Computed values

With r2SCAN meta-GGA, we obtain for a single C atom inserted into amorphous WN (in one cell, at the highest saddle of the easiest endless path, with nearby atoms N 1.81, W 2.02, W 2.06, W 2.08, W 2.14, W 2.28 Å away) (remark: a learned potential made the glass; no mode is imaginary here, as the unstable one also moves the host) a frequency of the lowest of three localized C vibrations with the host held fixed of 486 cm-1, a middle of the three C normal-mode frequencies in a rigid host of 589 cm-1 and a highest of the three C vibrational frequencies with host atoms fixed of 600 cm-1.